Calculated properties

delta-AuSn in P63/mmc, (10-10) surface, 3.8 Å film / DFT-PBE / workfunction 4.3 eV
(11-20)-oriented CaGe2 surface in P-3m1, t_film = 18.3 Å / LAK (remark: doubtful: the k-mesh, or the interpolation on it, may be too coarse) / workfunction 4.0 eV